First-principles data

| Formula | Symmetry | Case | Method | Remark | Result |
|---|---|---|---|---|---|
| regular O atom (as a self-trapping site) near the interface of amorphous HfO2 on amorphous SiO2 | - | interface 2, depth 0.6 Å into a-HfO2, CN(Hf) = 1, CN(Si) = 1 | TASK | one site in one model; one charge is only metastable; the glass itself may hold the carrier; the same calculation in HSE06 missed its lab check | (+1/0) charge transition level above the VBM of amorphous HfO2 -0.53 eV |
| low-density a-InGaZnO4 (ρ = 5.53 g/cm³) | - | O atom (neighbours Ga at 1.80 Å (which has 4 O), In at 2.13 Å (5 O), In at 2.20 Å (5 O); 2.74 Å from the defect) at an O vacancy (charge 0; the missing O was bonded to 2 In and 2 Ga; nearest metals Ga at 1.8 Å, In at 1.9 Å, Ga at 2.4 Å, In at 2.6 Å and Ga at 3.4 Å) | HSE06 on r²SCAN geometries | such values missed their lab check; a learned potential made the glass; the sign means little, as η is near 1 | ¹⁷O QCC (C_Q) 5.75 MHz; electric field gradient asymmetry parameter 0.86 |
| solid Pd(C8H5F3NO)2 (C8H5F3NO has SMILES [O-]C(=Cc1ccccn1)C(F)(F)F) | - | P-1 phase, molecular solid, 2 formula units in each primitive cell | rev-vdW-DF2 | this method missed its lab check on differences between like compounds; probably too high, as the crystal has no thermal expansion or disorder; a very soft mode may overstate the entropy and pressure | subl. entropy (298 K, 1 bar) 254 J/(mol K) |
| isolated HCl molecule on an unsupported 1H-MoS2 monolayer containing a one-ring hole (three Mo columns and three S columns removed) | - | - | RPBE-D3(0) on r²SCAN+rVV10 geometries | r2SCAN+rVV10 missed its lab check on the few such cases measured; the empty sheet may be in a higher spin state; one such state, which may not be the lowest | ΔE_diss for dissociative adsorption, negative if exothermic from the free gas -1.91 eV |
| rhodium monosilicide | Pnma | iodine trapped by the silicon vacancy | r²SCAN+rVV10 on rescaled r²SCAN geometries | not checked against measurements; the lowest interstitial has a host atom off its site, which may take a high barrier to reach; the small cell strains the interstitial, raising its energy | log₁₀(N_vac/N_host) for a trapped I fraction of 0.5 at T = 100 °C -73.8; log₁₀(N_vac/N_host) for a trapped I fraction of 0.5 at T = 400 °C -40.8; log₁₀(N_vac/N_host) for a trapped I fraction of 0.5 at T = 800 °C -25.5 |
| clean (110) AlAs | - | reaction Te(C2H5)2(g) → TeC2H5* + C2H5* (dissociative adsorption; TeC2H5 goes to the As atom and C2H5 to the Al atom) at two bonded surface atoms (bare Al and bare As), 1.36 nm² supercell | r²SCAN+rVV10 | not checked against measurements | adsorption energy E_ads of the reactant (negative = exothermic) -1.56 eV; reaction energy relative to the separated reactants -1.60 eV |
| MoP | P-6m2 | N trapped at a vacancy of Mo, N next to 3 P and 1 Mo | r2SCAN | - | lowest of the three local vibrational mode energies of N (host atoms fixed) 61 meV; intermediate ħω of the three localized N modes in a rigid host lattice 70 meV; energy of the highest of the three local vibrational modes of N in a frozen host lattice 70 meV |
| PbTiO3 perovskite | - | (111) film at +2% biaxial strain, space group Cm, pseudocubic axes a ≤ b ≤ c, single domain at 0 K and fixed strain | PBEsol | the same calculation in r2SCAN+rVV10 missed its lab check; the cell is polar, so this may be a frozen ferroelectric's response | average static dielectric constant 157; through-thickness static relative permittivity 142; a-axis static dielectric constant 212; static permittivity εb 212; total (ionic + electronic) dielectric constant in the c direction 45.9 |
| 4H-carborundum | - | fluorine–magnesium complex (F_C–Mg_Si), 4H polytype, charge 0, spin 1/2, on the hexagonal site of C and the quasi-cubic site of Si, about C1 symmetry, nucleus: Si with 4 C at 1.87 to 1.90 Å, 3.11 Å from the atom with the most spin | HSE06 | this charge is never the stable one | site spin magnetisation (Voronoi-cell integration) 0.008 electrons; s-orbital spin population in the atom's PAW sphere 0.002 electrons; p-orbital spin population in the atom's PAW sphere 0.003 electrons |
| aluminium nitride | - | aluminum-site gold (Au_Al), net spin moment: 1 μB for charge -1, 0 μB for charge -2 | HSE06 + one-dimensional multiphonon theory | the carrier changes its orbital on the way; from an extrapolated curve; other routes probably dominate; such values missed their lab check badly, and real capture can be far faster | hole capture cross section by direct multiphonon emission at room temperature for the defect in charge state -2 3.4e-22 cm²; hole capture cross section by direct multiphonon emission at 150 K for the defect in charge state -2 4.6e-23 cm²; hole capture cross section by direct multiphonon emission at 450 K for the defect in charge state -2 3.3e-21 cm²; hole capture coefficient Cp at room temperature by direct multiphonon capture, initial charge state -2 3.2e-15 cm³/s; Ea(σp) near 300 K, q = -2 before capture 0.12 eV |
| fluorinated monoclinic ZrO2(-111), with 18.0 F per nm² | - | reaction Zr* + 4 F* + H(Me2amd)(g) → Zr vacancy + ZrF3(Me2amd)(g) + HF(g) (Me2amd = N,N'-dimethylacetamidinate) at a top Zr atom (originally bonded to 6 F; already out on the surface, 6.4 Å from its lattice site), in a rebuilt form of the surface, 1.33 nm² cell | RPBE//r²SCAN+rVV10 | r2SCAN+rVV10 missed its lab check on which materials etch; the surface has many rebuilt forms, and lower ones may exist; the surface is metastable, as it has a lower form | overall energy of reaction per atom etched 1.46 eV |
| a-In–Ga–Zn–O with cation ratio In:Ga:Zn = 2:1:3 | - | O atom (bonded to 3 In and 1 Zn; 3.84 Å from the defect) at an O vacancy (charge +2; the missing O was bonded to 2 In and 2 Zn; nearest metals In at 2.4 Å, In at 2.4 Å, Zn at 2.6 Å, Zn at 3.4 Å and Zn at 3.5 Å) | r2SCAN | not checked against measurements; a learned potential made the glass; without the cell's charged background, about 0.2 eV higher per unit of positive charge; with the core hole its sign may differ | O 1s BE shift (initial state only) vs. mean O BE of the defect-free film 0.11 eV; initial-state oxygen 1s core-electron binding energy minus that of the same atom without the defect 0.16 eV |
| Al(N(CH3)2)(iPr-amd) adsorbed on Al-terminated Ni2Al3(10-11) | - | iPr-amd: N,N'-diisopropylacetamidinate | rev-vdW-DF2 | this method missed its lab check | formation energy relative to Al(s), CH4(g), NH3(g) and H2(g) 5.18 eV |
| reaction 5 MoH2Cp2(g) + 6 SiH3Cl(g) → Mo5Si3(s) + 10 CpH(g) + 3 SiCl2(g) + 9 H2(g) | - | - | optB88-vdW//rev-vdW-DF2 | this method missed its lab check, putting depositions too far uphill | ΔE_rxn (electronic) 1.80 eV; thermodynamic driving force as ΔG of reaction at 200 °C, each gas at 1 bar -5.83 eV; thermodynamic driving force as ΔG of reaction at 300 °C, each gas at 1 bar -7.40 eV; thermodynamic driving force as ΔG of reaction at 400 °C, each gas at 1 bar -8.95 eV |
| amorphous Ga-Zn-O with Ga:Zn = 2:1 | - | Ga atom (neighbours O at 1.80, 1.83 and 1.91 Å; H at 1.68 Å; nearest metal Ga at 2.71 Å; 1.68 Å from the defect) at an O vacancy holding one H (charge +1; as H on metal; the missing O was bonded to 3 Ga; nearest metals Ga at 1.6 Å, Ga at 2.2 Å, Ga at 2.7 Å, Zn at 3.2 Å and Ga at 3.5 Å) | r2SCAN | not checked against measurements; a learned potential made the glass; without the cell's charged background, about 0.2 eV higher per unit of positive charge; with the core hole its sign may differ | Ga 1s BE shift (initial state only) vs. mean Ga BE of the defect-free film 0.54 eV; initial-state gallium 1s core-electron binding energy minus that of the same atom without the defect 0.12 eV |
| zinc monoxide | - | magnesium–lithium complex (Mg_Zn–Li_i), charge +1, Cs symmetry, local vibrational mode: the 3rd highest of 5, in a phonon gap | HSE06 at r²SCAN's lattice | its lab check passed, but had no case like this | harmonic wavenumber ν̃ 318 1/cm |